Computed values

With DD-PBE0 on HSE06 geometries, we obtain for Ba on Hf's site next to interstitial Cu in monoclinic HfO2 [P21/c] (charge +1, spin 1, about C1 symmetry, nucleus: O with 1 Cu at 1.93 Å and 3 Hf at 2.11 to 2.22 Å, 1.93 Å from the atom with the most spin) a ¹⁷O isotropic hyperfine coupling constant of -19.5 MHz, an axial component of the ¹⁷O hyperfine tensor, (A∥ − A_iso)/2 of -8.48 MHz, an oxygen-17 quadrupole coupling constant (QCC) of -3.30 MHz and a spin-up minus spin-down electron count in the atom's Voronoi cell of 0.094 electrons.